Relaxed structures from a DFT study of these cases:
- bulk polar (Pca21) Hf0.5Zr0.5O2; ordered alloy, stress-free
- bulk fcc Ni; stress-free
- a shorted capacitor of polar (Pca21) Hf0.5Zr0.5O2 (001) between Ni(001) electrodes; 6 cation planes thick, ordered alloy, fcc Ni strained to fit the film, abrupt single-domain model

They can include metastable forms, forms that only their symmetry keeps from distorting, and reference structures, such as a clean host or a free molecule. Many lattices were held, and may come from another functional. Learned potentials proposed many of the starting structures, and made any amorphous part.

A periodic stack of film and electrode (12 Hf, 54 Ni, 48 O and 12 Zr atoms, net moment 37.1 μB), relaxed in r2SCAN+rVV10 with its third lattice vector free:
126
Lattice="5.2469 5.0351 0 -5.2438 5.0351 0 -1.255 3.3299 26.3488" pbc="T T T"
Zr -2.756 2.658 0.022
Zr 2.447 2.659 0.017
Hf -0.151 9.912 0.046
Hf -0.157 4.884 0.098
O 3.353 5.938 0.647
O 0.706 1.596 0.667
O -1.894 5.97 0.662
O 0.739 6.617 0.702
O -1.225 3.559 1.307
O -3.854 4.001 1.278
O 1.385 3.974 1.296
O -1.21 8.597 1.289
Hf 0.2 7.628 2.542
Hf 0.193 2.59 2.554
Zr -2.436 4.973 2.564
Zr 2.818 4.972 2.551
O -0.648 5.921 3.209
O 4.595 5.919 3.216
O -3.284 6.691 3.196
O 1.971 6.691 3.198
O -1.35 3.569 3.81
O 1.248 3.988 3.804
O -1.352 8.604 3.803
O 1.25 9.022 3.804
Hf -0.149 4.93 5.081
Zr -2.772 7.643 5.087
Zr 2.476 7.639 5.088
Hf -0.153 9.965 5.078
O 0.68 1.634 5.713
O -1.94 5.88 5.681
O 3.309 5.884 5.691
O 0.681 6.674 5.716
O -1.212 3.555 6.343
O 1.386 3.988 6.334
O -1.215 8.59 6.341
O 1.384 9.024 6.342
Hf 0.205 2.595 7.594
Zr -2.43 4.959 7.597
Zr 2.822 4.956 7.605
Hf 0.201 7.647 7.592
O -0.609 5.876 8.166
O 4.639 5.865 8.169
O -3.227 6.734 8.156
O 1.999 6.73 8.173
O -1.337 3.535 8.875
O 1.274 4.006 8.858
O -1.322 8.58 8.884
O 1.273 9.038 8.89
Hf -0.186 4.931 10.055
Zr 2.448 7.639 10.119
Zr -2.793 7.668 10.128
Hf -0.168 9.974 10.105
O -2.001 5.846 10.54
O 3.25 5.825 10.534
O -4.657 6.788 10.5
O 0.602 6.723 10.593
O 1.282 4.111 11.401
O -1.245 8.563 11.436
O -1.328 3.591 11.454
O 1.306 9.043 11.462
Hf 0.169 2.591 12.447
Zr 2.847 4.959 12.539
Zr -2.521 5.095 12.538
Hf 0.202 7.524 12.533
O -3.095 7.064 12.66
O 2.074 6.789 12.833
O -0.457 10.799 12.774
O -0.598 5.709 13.076
Ni -3.306 7.786 14.537
Ni 0.305 4.543 14.578
Ni 0.089 11.064 14.674
Ni -1.415 6.321 14.83
Ni 1.989 6.365 14.761
Ni -1.472 2.938 14.852
Ni -3.22 4.566 14.94
Ni -1.618 9.479 14.94
Ni 0.251 8.057 15.02
Ni -4.992 7.882 16.443
Ni -1.449 4.586 16.549
Ni -3.248 6.267 16.536
Ni -3.318 9.556 16.496
Ni 0.294 6.244 16.574
Ni -1.521 7.886 16.626
Ni 2.017 7.939 16.627
Ni -1.544 11.272 16.551
Ni 0.23 9.673 16.657
Ni 0.249 4.54 18.311
Ni -1.494 6.231 18.339
Ni 1.99 6.222 18.332
Ni -3.265 7.929 18.317
Ni 3.75 7.928 18.322
Ni -1.521 9.608 18.334
Ni 2.006 9.622 18.345
Ni 0.242 11.312 18.34
Ni 0.251 7.934 18.352
Ni -1.505 4.557 20.101
Ni 0.247 6.237 20.08
Ni -3.254 6.265 20.089
Ni -5.002 7.92 20.105
Ni -1.501 7.939 20.097
Ni 1.995 7.909 20.09
Ni -3.245 9.599 20.106
Ni 0.243 9.616 20.104
Ni -1.505 11.277 20.103
Ni 0.254 4.568 21.848
Ni -1.503 6.258 21.823
Ni 1.989 9.6 21.833
Ni 2.003 6.26 21.881
Ni -3.236 7.917 21.875
Ni 0.232 7.91 21.856
Ni 3.746 7.895 21.868
Ni -1.505 9.62 21.901
Ni 0.24 11.299 21.887
Ni -1.499 4.561 23.498
Ni 0.267 9.6 23.544
Ni -3.234 6.137 23.605
Ni 0.227 6.154 23.615
Ni -4.988 8.03 23.648
Ni 1.995 8.023 23.618
Ni -3.272 9.617 23.558
Ni -1.517 7.962 23.706
Ni -1.493 11.193 23.855
O 2.504 7.075 25.144
O -2.763 7.151 25.136
O -0.178 7.238 25.111
O -0.227 12.049 25.148
